Calculated properties

formula & space group & system & method & remark & result \\
\hline
SrSc3(BO3)4 & R32 & - & r2SCAN & - & rms displacement along one axis at 298 K (Sr) 0.097 Å; rms displacement along one axis at 298 K (Sc) 0.077 Å; rms displacement along one axis at 298 K (B) 0.078 Å; rms displacement along one axis at 298 K (O) 0.096 Å \\
monoclinic CuPdP$_2$O$_7$ & #15 & at 600 kelvin & r2SCAN & - & lattice thermal conductivity 2.4 W/(m K); isotopically pure lattice thermal conductivity 2.4 W/(m K); lattice thermal conductivity in 100 nm grains 2.1 W/(m K); lattice thermal diffusivity 0.82 mm²/s; isochoric heat capacity 2.94 MJ/(m³ K); heat capacity weighted anharmonic linewidth percent of frequency 3.8 \\
monoclinic Ca$_2$NiCoSi$_4$O$_{12}$ & #5 & at 600 kelvin & r²SCAN+U & - & frequency below which heat is carried (50%) 92 cm-1; frequency below which heat is carried (90%) 399 cm-1 \\
tetragonal ordered Ga$_{0.5}$Al$_{0.5}$Sb & #122 & - & HSE06 with spin–orbit coupling & - & undoped conductivity over relaxation time (600 K) 4.7e-05 ×10¹⁸ per Ω m s; undoped conductivity over relaxation time (900 K) 0.0052 ×10¹⁸ per Ω m s \\
Ti3GaC2 & P63/mmc & at 300 K & r2SCAN & - & cubic forces at classical thermal displacements percent of harmonic 12; four phonon percent of heat carrying phonons scattering 5; tunnelling percent of conductivity 1 \\
thiospinel MnSc$_2$S$_4$ & - & - & r2SCAN & - & mean on site force constant (Mn) 102 N/m; mean on site force constant (Sc) 136 N/m; mean on site force constant (S) 120 N/m \\
monoclinic BiSbTe$_3$ & #11 & - & r²SCAN with spin–orbit coupling & The undoped crystal's own electrons and holes change the coefficient by 10 μV/K or more up to 10¹⁸ per cm³ at 300 K, up to 10²⁰ at 600 K and up to 10²⁰ at 900 K, and the second set's often at heavier doping and lower temperature too. Those values, of which some even have their sign reversed, hang on the gap, and on giving electrons and holes the same relaxation time. r2SCAN usually makes a gap too narrow. HSE06 gives these bands a gap of 0.33 eV & undoped conductivity over relaxation time (third, 300 K) 0.034 ×10¹⁸ per Ω m s; undoped conductivity over relaxation time (third, 600 K) 0.84 ×10¹⁸ per Ω m s; undoped conductivity over relaxation time (third, 900 K) 2.6 ×10¹⁸ per Ω m s \\
orthorhombic LiY(CN$_2$)$_2$ & #60 & hole transport & HSE06 with spin–orbit coupling & - & Seebeck coefficient at 600 K (doping 1e+18 per cm³) 728 μV/K; Seebeck coefficient at 600 K (doping 1e+19 per cm³) 530 μV/K; Seebeck coefficient at 600 K (doping 1e+20 per cm³) 335 μV/K; Seebeck coefficient at 600 K (doping 1e+21 per cm³) 160 μV/K \\